Computed values

We ran r²SCAN on Rb2Li2CeO4 [C2/m] and found that its energy above hull is 0.0 meV/atom, its cohesive energy is 4.60 eV/atom and its density is 4.70 g/cm³.